An O atom (bonded to 1 Ga and 3 Zn; 2.61 Å from the defect) at an O vacancy holding one H (charge -1; as H on metal; the missing O was bonded to 2 Ga and 1 Zn; nearest metals Zn at 1.6 Å, Ga at 1.8 Å, Zn at 3.0 Å, Ga at 3.2 Å and Zn at 3.3 Å) in a-GaZnO (Ga:Zn = 1:2) was studied in HSE06 on r2SCAN geometries (remark: such values missed their lab check; a learned potential made the glass; metals trap two of the electrons, and in HSE06 such forms are almost never as stable as charge +1), where its quadrupole coupling C_Q of ¹⁷O equals 1.43 MHz. Within r2SCAN+rVV10//rev-vdW-DF2, the surface reaction TiCl$_4$* + AlI$_2$* ⟶ AlClI$_2$* + TiCl$_3$* on the Al-terminated Al$_3$Ti(110) slab (remark: the same calculation in rev-vdW-DF2 missed its lab check; the saddle has no imaginary mode on a rigid slab; the program warned about an electronic state) is found to have an activation barrier from the separately adsorbed reactants of 0.39 eV. Within rev-vdW-DF2//r2SCAN+rVV10, the reaction Ru(tmm)(CO)3 → Ru(tmm)(CO)2* + CO (Ru(tmm)(CO)3 = tricarbonyl(trimethylenemethane)ruthenium) at a full inhibitor layer of methanesulfonic acid (bound by MeSO3H + NH2* → CH3SO3* + NH3; 3.4 per nm²), less one molecule per cell, on amorphous Si$_3$N$_4$ with 4.3×10¹⁴ cm⁻² NH$_2$ and 4.3×10¹⁴ cm⁻² NH (1.16 nm² surface unit cell) (remark: not checked against measurements; its edge-sharing tetrahedra may be unusually reactive; one patch of a glass that a learned potential made; the slab has a lower form) is found to have a reaction energy (from the separated reactants to the adsorbed products) of 0.73 eV and a reaction energy (from the separated reactants to the separated products) of 0.89 eV. Within ωB97X-D3(BJ), gaseous PCl2(NCO)⁺ (doublet, cation of: dichloro(isocyanato)phosphine) is found to have a Hirshfeld charge on the P atom of 0.51 e, a Hirshfeld charge on each Cl atom of 0.17 e, a Hirshfeld charge on the isocyanato ligand of 0.16 e, a Hirshfeld spin population on the P atom of 0.54, a Hirshfeld spin population on each Cl atom of 0.15 and a Hirshfeld spin population on the isocyanato ligand of 0.16. Within r2SCAN with a full core hole, an O atom (neighbours Ga at 1.88 Å (which has 4 O), Ga at 1.92 Å (5 O), In at 2.11 Å (4 O); 3.41 Å from the defect) at an O vacancy (charge 0; the missing O was bonded to 2 In and 2 Zn; nearest metals In at 1.8 Å, In at 2.2 Å, Zn at 2.5 Å and Zn at 2.6 Å) in amorphous InGaZnO4 of low density (5.24 g/cm³) (1 eV broadening, energy scale calibrated to ZnO's measured peak) (remark: such values missed their lab check; a learned potential made the glass) is found to have a peak energy of the O K-edge absorption (5th of 5 peaks) of 547.4 eV. Within HSE06 hybrid DFT, self-localized holes in the peroxide configuration (q = +2) in an amorphous In-Ga-O network with 1 In to every 1 Ga (on atoms within a few Å of an O site at the top of the valence band, originally bonded to In at 2.00 Å, In at 2.04 Å, Fermi level at the conduction band minimum, against the perfect film) (remark: a learned potential made the glass; not checked against measurements, and a related check on crystals missed; one site in one model; includes a lasting rearrangement of the glass) is found to have a formation energy (charge +2) of 3.02 eV. Within HSE06 hybrid DFT, a B interstitial defect in α-calcium fluoride (remark: a lower state may be missing; a further charge may be stable; this method missed its lab check) is found to have a highest stable charge of 3 e and a lowest stable charge of -3 e. Within scalar-relativistic ωB97M-V, an isolated pair of neutral Ar and Re atoms (lowest electronic state found, relative to the separate atoms) (remark: not checked against measurements) is found to have an interaction energy (0.3 Å apart) of 7812.4 eV, an interaction energy (0.35 Å apart) of 5226.7 eV, an interaction energy (0.4 Å apart) of 3608.8 eV, an interaction energy (0.45 Å apart) of 2537.9 eV, an interaction energy (0.5 Å apart) of 1823.7 eV and an interaction energy (0.6 Å apart) of 1010.0 eV.